Simulation summary

orthorhombic Sb₂SeSI₂ in Pmc2₁, no. 26 was studied in r2SCAN+rVV10 (remark: doubtful: it includes the strain energy of another functional's geometry), where its SbSeI–SbSI mixing energy (Pnma endmembers as reference) equals 4.085 meV per atom.